Simulation summary

| Crystal | Symmetry | Theory | Result |
|---|---|---|---|
| Ru2CrGe | P4/mmm | DFT-r2SCAN | first-neighbor distance r(Ru–Cr) 2.59 Å; first-neighbor distance r(Ru–Ge) 2.59 Å |
| Ra2SrPuO6 | P21/c | r²SCAN+U | first-neighbor distance r(Pu–O) 2.07 Å; first-neighbor distance r(Sr–O) 2.45 Å; first-neighbor distance r(Ra–O) 2.78 Å |
| K<sub>2</sub>TlS<sub>2</sub> | Cmc2<sub>1</sub> | r²SCAN+rVV10 | first-neighbor distance r(Tl–S) 2.71 Å; first-neighbor distance r(K–S) 3.07 Å |
| FrNp<sub>2</sub>O<sub>6</sub> | P-1 | DFT-r2SCAN | first-neighbor distance r(Np–O) 1.93 Å; first-neighbor distance r(Fr–O) 3.44 Å |
| Hf<sub>4</sub>Zn<sub>3</sub>Ga | Pmmm | DFT-r2SCAN | first-neighbor distance r(Hf–Zn) 2.84 Å; first-neighbor distance r(Hf–Ga) 2.87 Å |
| Ni<sub>3</sub>Si<sub>2</sub> | Cmcm | DFT-r2SCAN | first-neighbor distance r(Ni–Si) 2.24 Å |
| V<sub>2</sub>CrNi | P4/mmm | DFT-r2SCAN | first-neighbor distance r(V–Cr) 2.53 Å; first-neighbor distance r(V–Ni) 2.53 Å |
| AlPaVO<sub>6</sub> | P312 | DFT-r2SCAN | first-neighbor distance r(Al–O) 1.90 Å; first-neighbor distance r(V–O) 1.93 Å; first-neighbor distance r(Pa–O) 2.20 Å |